Formula  Symmetry  Theory  Density of states N(E) averaged over approximately E<sub>F</sub> ± 0.4 eV [states/eV per atom]
AlCu  Cmmm  GGA-PBEsol  0.289
Ni1 Pt1 Ta3  Fmm2  optB86b-vdW  0.784